pair of neutral Ca and W atoms in vacuum, classical trajectories on the repulsive branch of the lowest potential curve found, W impinging on stationary Ca, laboratory impact energy; scalar-relativistic r2SCAN (remark: not checked against measurements); S<sub>n</sub> at 559 eV 689 eV Å²; S<sub>n</sub> at 1676 eV 1300 eV Å²; S<sub>n</sub> at 5587 eV 2390 eV Å²; S<sub>n</sub> at 16761 eV 3750 eV Å²